Calculations on Fe on Ga's site next to a vacancy of N in wurtzite GaN (space group P63mc) (charge +2, spin 2, about Cs symmetry, nucleus: Ga with 4 N at 1.94 to 1.96 Å, 3.09 Å from the atom with the most spin, mean of 2 alike) with DD-PBE0 on HSE06 geometries yield an e²qQ/h for ⁶⁹Ga of 4.74 MHz and a spin density integrated over the atom's Voronoi cell of 0.009 electrons.